Computed values

With DD-r2SCAN, we obtain for the P_C-V_C associate in 4H-SiC (kk configuration on C sites, total magnetic moment 0 μ_B for q = +3 and 1 μ_B for q = +2) (remark: the pair isn't bound at some charges) a (3+/2+) level relative to the valence band maximum of 0.99 eV and a (3+/2+) level's depth below the conduction band minimum of 2.51 eV.
With r2SCAN with HSE06 band edges, we obtain for Na on Si's site in HfSiO4 in I41/amd (remark: the host's gap may be too narrow; the carriers probably lie mostly on the host's atoms) a (0/2-) level relative to the valence band maximum of 2.44 eV and a (0/2-) level's depth below the conduction band minimum of 4.81 eV.